adsorbed HCOO on Ru(10-15) bearing 1.2 preadsorbed 2,4-dimethylpentadienyl (dmpd) groups per nm², 1.69 nm² cell, dmpd: 2,4-dimethylpentadienyl by RPBE//rev-vdW-DF2 (remark: the same calculation in rev-vdW-DF2 missed its lab check on clean surfaces; the clean surface's cell may differ in width) -> change in adsorption energy relative to the clean surface (positive = weaker binding) 0.08 eV
N2 adsorbed on a (110) molybdenum surface already carrying 2.3 ethylcyclopentadienyl ligands per square nanometer, simulation cell of 1.75 nm² in the surface plane by optB88-vdW//rev-vdW-DF2 (remark: the same calculation in rev-vdW-DF2 missed its lab check on clean surfaces; the clean surface's cell may differ in width) -> change in adsorption energy relative to the clean surface (positive = weaker binding) 0.27 eV